Simulation summary

According to BLYP, a neutral Ge vacancy in SnGeSi10 [P3m1] (48-atom cell, from the pure elements) (remark: doubtful: it includes the strain energy of another functional's geometry) has a defect formation energy of 2.40 eV. According to GGA-PBEsol, a neutral Pd vacancy (site 1 of 2) in Sc5Pd4Au [P4/mmm] (40-atom cell, from the pure elements) (remark: doubtful) has a defect formation energy of 2.19 eV. At the GGA-PBEsol level, a neutral nitrogen monovacancy (V_N) (next to 4 Al) in GaAl₃N₂As₂ [Pm] (relative to the pure elements, supercell of 32 atoms) shows a defect formation energy of 3.50 eV. According to MACE-MPA-0 (machine-learned potential), a neutral bromine monovacancy (V_Br) in Cs₂SrMnBr₆ [P3̄m1] (relative to the pure elements, supercell of 30 atoms) has a defect formation energy of 2.64 eV.